| formula | case | method | remark | harmonic vibrational wavenumber ν̃ [cm⁻¹] |
|---|---|---|---|---|
| α-cristobalite SiO2(101) with a single-silanol density of 4.9 nm⁻² | loss peak (mostly the O-H stretch of weakly hydrogen-bonded OH bonded to Si) in the infrared difference spectrum (after less before, reacting groups only, field normal to the surface, 20 cm-1 line width) of the step O-HfCl3* + MeNH2 → O-HfCl2(NHMe)* + HCl (earlier: HfCl4 binds at O-H and loses Cl as HCl), 1.6 nm² cell | r2SCAN+rVV10 | such values missed their lab check in r2SCAN+rVV10; the product may have lower forms | 3775 |